Calculated properties

compound & case & theory & remark & tr(ε∞)/3 \\
\hline
P21/c monoclinic phase of HfO2 with Mg dopants on 6.25% of cation sites and Nb co-dopants on 12.5% & zero stress, one Hf26Nb4Mg2O64 special quasirandom structure (SQS) & r2SCAN meta-GGA & not checked against measurements & 4.69 \\
scandium and phosphorus co-doped tetragonal-phase Hf0.5Zr0.5O2 (P42/nmc), at 9.38% and 9.38% of cation sites, respectively & zero stress, one Hf13Zr13Sc3P3O64 special quasirandom structure (SQS) & r2SCAN+rVV10 & not checked against measurements; the tetragonal cell is distorted, and is tetragonal only on average; the cell is held, and may deform if free & 4.66 \\
ZrO2 (polar orthorhombic, No. 29) doped with Ba and Mo on 3.12% and 3.12% of the cation sites respectively & zero stress, one Zr30BaMoO64 special quasirandom structure (SQS) & HSE06 hybrid DFT & not checked against measurements & 4.68 \\
HfO2 (polar orthorhombic, No. 29) doped with Al and W on 12.5% and 6.25% of the cation sites respectively & zero stress, one Hf26Al4W2O64 special quasirandom structure (SQS) & DFT (PBEsol) & not checked against measurements & 5.13 \\
aluminum and molybdenum co-doped tetragonal-phase HfO2 (P42/nmc), at 12.5% and 6.25% of cation sites, respectively & zero stress, one Hf26Al4Mo2O64 special quasirandom structure (SQS) & DFT (PBEsol) & not checked against measurements; the tetragonal cell is distorted, and is tetragonal only on average & 5.16 \\
polar orthorhombic (Pca21) HfO2 with Tm on 6.25% of the cation sites and compensating vacancies on 1.56% of the O sites & stress-free, one quasi-random Hf30Tm2O63 cell & DFT (PBEsol) & not checked against measurements & 5.07 \\
polar orthorhombic (Pca21) ZrO2 with C on 3.12% of the anion sites and compensating vacancies on 3.12% of the O sites & Zr32C2O60 supercell, zero stress & DFT (PBEsol) & not checked against measurements & 5.83 \\
tetragonal (P42/nmc) HfO2 with Y on 12.5% of the cation sites and compensating vacancies on 3.12% of the O sites & clamped to the polar phase's (001) plane at -2% biaxial strain, in its own lowest orientation, one quasi-random Hf28Y4O62 cell & DFT (PBEsol) & not checked against measurements; the tetragonal cell is distorted, and is tetragonal only on average & 5.03 \\
monoclinic (P21/c) ZrO2 with Tb on 12.5% of the cation sites and compensating vacancies on 3.12% of the O sites & stress-free, one quasi-random Zr28Tb4O62 cell & DFT (PBEsol) & not checked against measurements & 5.13 \\
HfO2 (polar orthorhombic, No. 29) doped with Sc and P on 6.25% and 6.25% of the cation sites respectively & zero stress, one Hf28Sc2P2O64 special quasirandom structure (SQS) & DFT (PBEsol) & not checked against measurements & 5.00 \\
HfO2 (polar orthorhombic, No. 29) doped with Ga and V on 9.38% and 9.38% of the cation sites respectively & zero stress, one Hf26Ga3V3O64 special quasirandom structure (SQS) & r2SCAN+rVV10 & not checked against measurements & 5.02 \\
P42/nmc tetragonal Hf0.25Zr0.75O2 containing 3.12% silicon on the metal sites & zero stress, one Zr24Hf7SiO64 special quasirandom structure (SQS) & HSE06 hybrid DFT & not checked against measurements & 4.63 \\
yttrium-doped tetragonal ZrO2 (space group P42/nmc) with Y on 12.5% of its cation sites and compensating vacancies on 3.12% of its O sites & in-plane lattice fixed to the polar phase's (001) plane at 0% biaxial strain, most stable orientation of this phase, one Zr28Y4O62 special quasirandom structure & r2SCAN+rVV10 & not checked against measurements; the tetragonal cell is distorted, and is tetragonal only on average & 4.91 \\
polar orthorhombic (Pca21) ZrO2 with Pr on 12.5% of the cation sites and compensating vacancies on 3.12% of the O sites & stress-free, one quasi-random Zr28Pr4O62 cell & HSE06 hybrid DFT & not checked against measurements; the polar phase is strongly distorted & 4.57 \\